compound  space group  system  functional  remark  result  lab value
Cd3Zn2Se2Te3  R3m  -  r2SCAN meta-GGA  -  lowest zone-center optical phonon frequency (negative if imaginary) 22.16 cm⁻¹; average lattice thermal conductivity at 300 K 2.626 W/mK; basal-plane (⊥ c) lattice thermal conductivity at T = 300 K 2.684 W/mK; average lattice thermal conductivity of the isotopically pure crystal at 300 K 2.657 W/mK  -
Ag2Au2SnPbO4  C2, No. 5  -  HISS+SOC  -  calculated direct band gap 2.139 eV  -
V4SnN2Se  P-6m2  -  r2SCAN meta-GGA  doubtful  DOS within ~0.2 eV of EF 0.531 states/eV per atom; largest atomic spin magnetic moment 1.419 Bohr magnetons  -
InGaSSe  R3m  -2% biaxial strain in the (0001) plane  r²SCAN+D3(BJ)  -  volume per atom 24.5 Å^3/atom  -
2H-BaNiO3  P63/mmc  +0.75% biaxial strain in the (10-10) plane  r²SCAN+rVV10  -  strain-induced change in total energy 1.074 meV atom⁻¹; mean biaxial stress (tension positive) 1.743 GPa  -
CsYIn2Br3Cl3  P1, No. 1  -  HSE06 hybrid DFT  -  bulk modulus K 6 GPa  -
In6P3As2Sb  P-4m2, No. 115  -  TM  doubtful: the gap is so narrow that the bands may be crossed or inverted  calculated direct band gap 0.143 eV  -
CsCl-type ruthenium aluminide  -  +1.5% (110) biaxial strain  r2SCAN meta-GGA  -  crystal density 7.867 g/cm3; average nearest-neighbor distance 2.578 Å; shortest Ru–neighbor distance in the first coordination shell 2.578 Å; d_max from Ru to its first coordination shell 2.621 Å; strain component in the direction normal to (110) -1.036 %  unstrained RuAl (CsCl type (B2), Pm-3m): density = 7.87 g/cm³ (theoretical density)
HfTiS3Se  Cm  -  rVV10  doubtful: it relaxed to a cell whose proportions differ from the given one's by over 8%  ΔHf -1.47 eV atom⁻¹  -
wolframite-type ScNbO4  P2/c  -  r2SCAN meta-GGA  -  bulk modulus K 179 GPa  -
Si2Te  Cmcm, No. 63  under an applied pressure of 2 GPa  r²SCAN+rVV10  -  volume per atom 24.7 Å^3/atom  -
tungsten dioxide  Fm-3m, No. 225  -  GAM  -  lowest zone-center optical phonon frequency (negative if imaginary) -198.4 cm⁻¹  -
RbKZrF6  P312, No. 149  -  DFT (PBEsol)  without LO-TO splitting  highest-frequency Γ mode without LO–TO splitting 559 cm⁻¹  -
MoSi2-type Au2Al  -  uniaxial strain ∥ [110]: -0.8%  OFR2  -  DOS within ~0.2 eV of EF 0.234 states/eV per atom; ⟨vF⟩ 11.68 10⁵ m/s; strain-induced change in total energy 0.332 meV atom⁻¹; applied uniaxial stress (σ > 0 for tension) -0.868 GPa  -
MoSi2-type Cr2Al  -  +0.8% (110) biaxial strain  DFT (PBEsol)  without LO-TO splitting  highest-frequency Γ mode without LO–TO splitting 393 cm⁻¹  -
NbW3  Immm, No. 71  -  DFT (PBEsol)  -  ΔHf -0.06 eV atom⁻¹  -